Crystal & Space group & Case & Theory & Remark & Result \\
\hline
TiCo2Al2 & I4/mmm & Pb substituting for Al, 1 in 10 & DFT (LDA) & doubtful: it includes the strain energy of another functional's geometry & substitution energy E_sub 2.2 eV \\
MAX-phase Ti2GaN & - & - & r2SCAN+rVV10 & - & N(E) within ~0.4 eV of EF 0.409 states/eV per atom \\
cubic V3 W5 & Im-3m & - & MS0 & - & N(E) within ~0.4 eV of EF 0.608 states/eV per atom \\
FrAuI2Cl & I4/mmm & (100) surface, 8.1 Å film & DFT-HSE06 & - & mean nearest-neighbor separation 2.764 Å; extent of the slab's atomic coordinates along the surface normal 8.059 Å; smallest interatomic separation 2.284 Å \\
MgCu4Sn-type MgYNi4 & - & neutral point defect Ni_{Y}, vs. pure elements, 24 atoms/cell & DFT-HSE06 & doubtful: it includes the strain energy of another functional's geometry & energy of formation 3.2 eV \\
cubic Ba1 Cd1 & Pm-3m & - & DFT-r2SCAN & - & N(E) within ~0.2 eV of EF 0.730 states/eV per atom; average Fermi velocity 6.272 10⁵ m/s \\
orthorhombic La1 Pd4 Zn1 & Cmmm & neutral point defect V_{Zn}, vs. pure elements, 36 atoms/cell & DFT-r2SCAN & - & energy of formation 2.3 eV \\
BaMg2P2O8 & P-3 & (10-11) surface, 4.0 Å film & DFT-HSE06 & - & E_vac − E_VBM 7.5 eV \\
MgSbSe2I & C2/m & (010) surface, 6.1 Å film & DFT-PBEsol & - & E_vac − E_VBM 5.4 eV \\
tetragonal Cr1 Ir4 & I4/m & (001) surface plane, thickness t = 9.4 Å & DFT-r2SCAN & - & N(E) within ~0.2 eV of EF 0.944 states/eV per atom; spin polarization near the Fermi level 18.78 %; highest spin magnetic moment among all atomic sites 3.454 μB \\
tetragonal Cu4 Ni1 & I4/m & (110) surface plane, thickness t = 4.0 Å & PET-OMat-S (machine-learned potential) & - & specific surface energy 1.8 J/m^2 \\
SrAuP & P213 & (110) surface, 9.3 Å film & HLE16 & - & calculated direct band gap 1.408 eV \\